Calculated properties

* SiO2(101) (α-cristobalite, 4.9 single silanols/nm²), band of the Sn-O stretch of OH bonded to Sn (the higher in wavenumber of 2 such; one mode per cell) at the reacting site before the step Sn-O-H* + HfCl4 → Sn-O-HfCl3* + HCl (earlier: SnCl4 binds at O-H and loses Cl as HCl, then H2O replaces the grafted group's Cl with OH, releasing HCl (three times)), 1.6 nm² cell: rev-vdW-DF2 (remark: not checked against measurements) infrared intensity I_⊥ (per cell, field perpendicular to the surface plane) 38 km/mol
* NH2/H-terminated Si(100)-(2×1) (one of each per dimer, all NH2 on the same side of the dimer row), band of the rock of NH2 bonded to Si (2 modes per cell) at the reacting site after the step N-H* + HfCl4 → N-HfCl3* + HCl, 1.2 nm² cell: PBEsol (remark: not checked against measurements; the product may have lower forms; rough, from few k-points) infrared intensity per cell, sum of the two in-plane polarizations 71 km/mol